Computed values

Within DFT-HSE06, double perovskite strontium aluminum niobate (biaxial ε∥ = +1.5%, (111) plane) (remark: doubtful: the result may have an error that comes from the set-up or the analysis) is found to have a mean electron effective mass of 0.90 m_e.